baddeleyite-type HfO2, iron at an interstitial site (Fe_i), charge +3, spin 3/2, about Ci symmetry, nucleus: O with 3 Hf at 2.07 to 2.08 Å, 3.63 Å from the atom with the most spin, mean of 2 alike by HSE06 (remark: the sign means little, as η is near 1) -> eQV_zz/h at the ¹⁷O nucleus 0.87 MHz, asymmetry parameter of the electric-field-gradient (EFG) tensor 0.99
quartz (SiO2) (No. 154), substitutional vanadium on the silicon site, charge -1, spin 1, about C2 symmetry, nucleus: O with 1 Si at 1.58 Å and 1 V at 1.86 Å, 1.86 Å from the atom with the most spin, mean of 4 alike by r2SCAN on HSE06 geometries -> eQV_zz/h at the ¹⁷O nucleus -2.95 MHz, spin-up minus spin-down electron count in the atom's Voronoi cell 0.042 electrons
ZnO, copper–vacancy defect pair (CuZn–VZn), charge 0, spin 3/2, about C1 symmetry, nucleus: O with 1 Cu at 1.94 Å and 3 Zn at 1.94 to 2.01 Å, 1.94 Å from the atom with the most spin by PBEsol on HSE06 geometries (remark: another electronic state than HSE06's; sensitive to the k-mesh; the sign means little, as η is near 1) -> eQV_zz/h at the ¹⁷O nucleus 0.69 MHz
monoclinic ZrO2 (No. 14), substitutional aluminum on the zirconium site (AlZr), charge 0, spin 1/2, about C1 symmetry, nucleus: O with 3 Zr at 2.05 to 2.20 Å, 2.77 Å from the atom with the most spin by HSE06 (remark: a lower, rearranged state exists; the sign means little, as η is near 1) -> eQV_zz/h at the ¹⁷O nucleus 1.06 MHz, asymmetry parameter of the electric-field-gradient (EFG) tensor 0.92
AlN, oxygen–vacancy defect pair (ON–VN), charge +1, spin 1/2, about Cs symmetry, nucleus: O with 4 Al at 1.90 to 1.99 Å, part of the defect, 1.99 Å from the atom with the most spin by r2SCAN on HSE06 geometries -> eQV_zz/h at the ¹⁷O nucleus 0.75 MHz, spin-up minus spin-down electron count in the atom's Voronoi cell 0.071 electrons
rutile TiO2 (No. 136), hydrogen–hydrogen defect pair (H_i–H_i), charge 0, spin 1, about C1 symmetry, nucleus: O with 3 Ti at 1.87 to 2.03 Å, 5.85 Å from the atom with the most spin by HSE06 (remark: the sign means little, as η is near 1) -> eQV_zz/h at the ¹⁷O nucleus 1.41 MHz, asymmetry parameter of the electric-field-gradient (EFG) tensor 0.91
tetragonal SrTiO3, substitutional copper on the titanium site (CuTi), charge -2, spin 1/2, about C1 symmetry, nucleus: O with 2 Ti at 1.93 to 2.03 Å and 2 Sr at 2.67 to 2.69 Å, 5.86 Å from the atom with the most spin by r2SCAN on HSE06 geometries (remark: some of the distortion may be the host's own) -> eQV_zz/h at the ¹⁷O nucleus -1.03 MHz, spin-up minus spin-down electron count in the atom's Voronoi cell 0.005 electrons
4H-SiC, oxygen–oxygen defect pair (OC–OC), 4H polytype, charge -1, spin 1/2, on the hexagonal site of C and the hexagonal site of C, about C1 symmetry, nucleus: O with 3 Si at 1.74 to 1.93 Å, part of the defect, 3.97 Å from the atom with the most spin by r2SCAN on HSE06 geometries -> eQV_zz/h at the ¹⁷O nucleus 6.80 MHz, spin-up minus spin-down electron count in the atom's Voronoi cell 0.005 electrons
alpha-Al2O3, nitrogen–nitrogen defect pair (NO–NO), charge +1, spin 1/2, about C1 symmetry, nucleus: O with 4 Al at 1.85 to 2.00 Å, 2.68 Å from the atom with the most spin by r2SCAN on HSE06 geometries -> eQV_zz/h at the ¹⁷O nucleus 2.14 MHz, spin-up minus spin-down electron count in the atom's Voronoi cell 0.027 electrons
beta-Ga2O3 (No. 12), germanium–vacancy defect pair (GeGa–VGa), charge 0, spin 1, on the Ga site with 4 O at a mean 1.84 Å and the Ga site with 4 O at a mean 1.84 Å, about C2h symmetry, nucleus: O with 4 Ga at 1.88 to 2.10 Å, 2.74 Å from the atom with the most spin, mean of 4 alike by r2SCAN on HSE06 geometries -> eQV_zz/h at the ¹⁷O nucleus -2.18 MHz, spin-up minus spin-down electron count in the atom's Voronoi cell 0.031 electrons
HfZrO4 (Pc), interstitial O, polar orthorhombic phase, Hf and Zr in alternate (001) planes, charge +1, spin 1/2, about C1 symmetry, nucleus: O with 2 Hf at 2.06 to 2.10 Å and 1 Zr at 2.19 Å, 3.4 Å from the atom with the most spin by r2SCAN on HSE06 geometries (remark: this charge is never the stable one) -> eQV_zz/h at the ¹⁷O nucleus 1.68 MHz, spin-up minus spin-down electron count in the atom's Voronoi cell 0.030 electrons
InGaZnO4 (P2/m), W on In's site next to a vacancy of Ga, Ga and Zn ordered in rows, charge +2, spin 1, on the In site with 6 O at a mean 2.19 Å, about C1 symmetry, nucleus: O with 2 Ga at 1.89 to 2.17 Å and 2 Zn at 1.98 to 1.99 Å, 4.27 Å from the atom with the most spin by PBEsol on HSE06 geometries (remark: the sign means little, as η is near 1) -> eQV_zz/h at the ¹⁷O nucleus 2.95 MHz
cubic Y2O3 (Ia-3), interstitial O, charge +1, spin 1/2, about C1 symmetry, nucleus: O with 1 O at 1.32 Å and 3 Y at 2.31 to 2.60 Å, 1.32 Å from the atom with the most spin by DD-PBE0 on HSE06 geometries (remark: the sign means little, as η is near 1) -> eQV_zz/h at the ¹⁷O nucleus -14.9 MHz
c-In2O3, substitutional copper on the indium site (CuIn), charge +1, spin 3/2, on the In site with 6 O at a mean 2.18 Å, about C1 symmetry, nucleus: O with 1 Cu at 2.07 Å and 3 In at 2.18 to 2.26 Å, 2.07 Å from the atom with the most spin by r2SCAN on HSE06 geometries (remark: the ground state is unsure) -> eQV_zz/h at the ¹⁷O nucleus 3.74 MHz, spin-up minus spin-down electron count in the atom's Voronoi cell 0.236 electrons
α-quartz GeO2, substitutional nitrogen on the oxygen site (NO), charge 0, spin 1/2, about C1 symmetry, nucleus: O with 2 Ge at 1.74 to 1.75 Å, 2.89 Å from the atom with the most spin by r2SCAN on HSE06 geometries -> eQV_zz/h at the ¹⁷O nucleus -7.23 MHz, spin-up minus spin-down electron count in the atom's Voronoi cell 0.025 electrons